Formula	Space group	Functional	Result
Ta5W4Pt	P4/mmm	DFT-r2SCAN	average Bader volume of Ta 14.4 Å³; average Bader volume of W 18.8 Å³; average Bader volume of Pt 20.7 Å³
MgPtCuAl	F-43m, no. 216	DFT-r2SCAN	average Bader volume of Mg 5.0 Å³; average Bader volume of Pt 29.1 Å³; average Bader volume of Cu 16.0 Å³; average Bader volume of Al 7.3 Å³
C11H14Cl2O	P21, no. 4	r2SCAN+rVV10	average Bader volume of C 8.7 Å³; average Bader volume of H 6.4 Å³; average Bader volume of O 18.5 Å³; average Bader volume of Cl 30.0 Å³
Ba2Au4Zn3In	P-4m2, no. 115	DFT-r2SCAN	average Bader volume of Ba 26.1 Å³; average Bader volume of Au 28.1 Å³; average Bader volume of Zn 16.4 Å³; average Bader volume of In 22.1 Å³
Fe5Pt4	I4/mmm, no. 139	DFT-r2SCAN	average Bader volume of Fe 10.8 Å³; average Bader volume of Pt 17.6 Å³
Ba3Ag9Ga2	Immm	DFT-r2SCAN	average Bader volume of Ba 26.6 Å³; average Bader volume of Ag 24.0 Å³; average Bader volume of Ga 20.6 Å³
Ba2NpI8	C2/m, no. 12	r2SCAN+U	average Bader volume of Ba 31.0 Å³; average Bader volume of Np 21.4 Å³; average Bader volume of I 53.7 Å³
CsFeO4	Pnma, no. 62	r2SCAN+U	average Bader volume of Cs 33.5 Å³; average Bader volume of Fe 7.5 Å³; average Bader volume of O 17.9 Å³